## near-surface diffusion of F deeper into Si/Ti-terminated TiSi(210), axes b < c < a, 1.0 F atoms/nm², from its most stable site up to 2.15 Å deep to that 2.15 to 4.3 Å deep
RPBE on rescaled rev-vdW-DF2 geometries results
remark: not checked against measurements; a host atom moved far off its site; the saddle leads to a state with a displaced host atom
overall energy barrier without zero-point correction: 1.06 eV

## LiF(100) facet, ligand transfer F* + PCl3 → Cl* + PFCl2, which hands Cl to a top Li atom (originally bonded to 5 F), 1.18 nm² slab cell
rev-vdW-DF2//r²SCAN+rVV10 results
remark: r2SCAN+rVV10 missed its lab check on barriers; the product has a lower form; the products lie above the transition state; the saddle covers only part of the step
effective activation energy E_a,eff (largest uphill climb from any state to a later one, desorption included): 1.91 eV

## H diffusion into the Mo(111) surface, adsorbed hydrogen at 15.5 atoms per nm² (8 per cell), only the most loosely bound atom leaving the adlayer, from its most favorable surface site to its most favorable site at most 2.15 Å below the surface
BEEF-vdW on rescaled rev-vdW-DF2 geometries results
remark: not checked against measurements; a lower route may have been missed
overall energy barrier without zero-point correction: 0.87 eV

## β-phase ZrF₄(100), ligand transfer F* + In(CH3)3 → CH3* + InF(CH3)2, which hands CH3 to a top Zr atom (originally bonded to 6 F), 1.54 nm² slab cell
rev-vdW-DF2//r²SCAN+rVV10 results
remark: r2SCAN+rVV10 missed its lab check on barriers; a lower path may exist; a more strongly bound state lies off this path
effective activation energy E_a,eff (largest uphill climb from any state to a later one, desorption included): 1.91 eV

## inward hopping of S at the Si termination of ZrSi₂(021), in the c < a < b setting, S at 1.6 atoms/nm², going from its most stable surface site to its most stable site up to 2.58 Å beneath the surface
r²SCAN+rVV10 on rescaled rev-vdW-DF2 geometries results
remark: not checked against measurements
overall energy barrier without zero-point correction: 4.96 eV

## β-Si3N4(0001) with 6.0 NH2 and 6.0 NH per nm², etch step (*N)2(*NH)SiF + HF(g) + NH3(g) → (*N)(*NH)SiF2 + *NH + NH3(g) (HF breaking the Si-N back bond (to *N), with NH3 as the proton's relay), 1.50 nm² cell
rev-vdW-DF2//r²SCAN+rVV10 results
remark: r2SCAN+rVV10 missed its lab check on barriers; a better way to the gas may need less; a higher saddle may lie on the way; the saddle covers only a later part of the step
effective activation energy E_a,eff (largest uphill climb from any state to a later one, desorption included): 1.40 eV

## α-cristobalite SiO₂(101) slab terminated by 4.9 single Si–OH groups per nm² of surface, etch step (*O)3Si(NH2) + HF(g) + H2O(g) → (*O)2SiF(NH2) + *OH + H2O(g) (HF breaking the Si-O back bond, with H2O as the proton's relay), A_cell = 1.63 nm²
HSE06-D3(BJ)//r²SCAN+rVV10 with a CCSD(T) cluster correction results
remark: r2SCAN+rVV10 missed its lab check on barriers; a better way to the gas may need less; a proton is already shared or passed in the adsorbed state; other bonds change too
largest forward energy span between any two states of the reaction profile, including desorption: 1.74 eV